DFT results

r2SCAN+U+rVV10 run on FeSeF7 (No. 166) finished: density = 2.67 g cm⁻³, energy relative to competing phases = 149 meV per atom